DFT results

Within BEEF-vdW, L12 Ni3Ge in Pm-3m is found to have an electronic density of states near the Fermi level (within about 0.4 eV) of 0.765 states/eV per atom.
Within DFT (r2SCAN), NiPdTe in Pnma, #62 is found to have an electronic density of states near the Fermi level (within about 0.4 eV) of 0.492 states/eV per atom.
Within rMS-RPBEl, ordered LaIn<sub>0.2</sub>Al<sub>0.8</sub> in P4/mmm, #123 is found to have an electronic density of states near the Fermi level (within about 0.4 eV) of 0.506 states/eV per atom.
Within hybrid DFT (HSE06), Cu<sub>5</sub>Rh in Cmmm, #65 is found to have an electronic density of states near the Fermi level (within about 0.4 eV) of 0.285 states/eV per atom.
Within DFT (r2SCAN), In substituting for Sn (site 2 of 3) in CaPd<sub>6</sub>Sn<sub>6</sub> in C2/m, #12 (1 in every 12 substituted) is found to have an electronic density of states near the Fermi level (within about 0.4 eV) of 0.400 states/eV per atom.
Pb substituting for Ag (site 1 of 3) in Ag<sub>5</sub>Pd<sub>2</sub> in C2/m, #12 (1 in every 20 substituted) was studied in DFT (r2SCAN), where its electronic density of states near the Fermi level (within about 0.4 eV) equals 0.286 states/eV per atom.
A neutral Si vacancy (next to 1 Nb, 4 Si and 3 Ti) in NbSi<sub>4</sub>Ti in C2/m, #12 (36-atom simulation cell) was studied in DFT-PBEsol, where its electronic density of states near the Fermi level (within about 0.4 eV) equals 0.342 states/eV per atom.
L10 FeNi was studied in DFT (r2SCAN), where its electronic density of states near the Fermi level (within about 0.4 eV) equals 0.621 states/eV per atom, its spin polarization P close to the Fermi level equals -58.85 %, its G<sub>H</sub> equals 80.84 GPa, its Hill Young's modulus E<sub>H</sub> equals 212.9 GPa, its maximum local spin moment equals 2.923 Bohr magnetons and its Poisson's ratio (Hill) equals 0.317. Experiment gives Fe0.5Ni0.5 (alloy, Fm-3m) an ordered moment of 2.54 μB (single crystal, for Fe, 300 K, disordered, neutron scattering).